First-principles data

DFT-r2SCAN run on orthorhombic Sr2Pd2ZnAl in Ibam finished: product of resistivity and electron mean free path along the least favourable axis = 58.7 ×10⁻¹⁶ Ω m²
DFT-r2SCAN run on tetragonal LaGa2 in I4_1/amd finished: product of resistivity and electron mean free path along the least favourable axis = 17.6 ×10⁻¹⁶ Ω m²
DFT-r2SCAN run on tetragonal Zr2Ir2Au in P4/mbm finished: product of resistivity and electron mean free path along the least favourable axis = 20.3 ×10⁻¹⁶ Ω m²
DFT-r2SCAN run on rhombohedral Ca4Au3Sn in R-3m finished: product of resistivity and electron mean free path along the least favourable axis = 20.9 ×10⁻¹⁶ Ω m²
DFT-r2SCAN run on monoclinic Ca8RhAg2 in C2/m finished: product of resistivity and electron mean free path along the least favourable axis = 24.7 ×10⁻¹⁶ Ω m²
DFT-r2SCAN run on tetragonal CeNiAsO in P4/nmm finished: product of resistivity and electron mean free path along the least favourable axis = 76.7 ×10⁻¹⁶ Ω m²
DFT-r2SCAN run on tetragonal MgNbPt6 in P4/mmm finished: product of resistivity and electron mean free path along the least favourable axis = 20.5 ×10⁻¹⁶ Ω m²
DFT-r2SCAN run on HfTiZn2 in P4/mmm finished: product of resistivity and electron mean free path along the least favourable axis = 23.8 ×10⁻¹⁶ Ω m²
DFT-r2SCAN run on MgAg2In in P63/mmc finished: product of resistivity and electron mean free path along the least favourable axis = 19.0 ×10⁻¹⁶ Ω m²
DFT-r2SCAN run on SrIrInGa in R3m finished: product of resistivity and electron mean free path along the least favourable axis = 70.2 ×10⁻¹⁶ Ω m²
DFT-r2SCAN run on monoclinic Ca3Ag3Zn in C2/m finished: product of resistivity and electron mean free path along the least favourable axis = 29.1 ×10⁻¹⁶ Ω m²
DFT-r2SCAN run on Ti2PdN in Cmcm finished: product of resistivity and electron mean free path along the least favourable axis = 24.8 ×10⁻¹⁶ Ω m²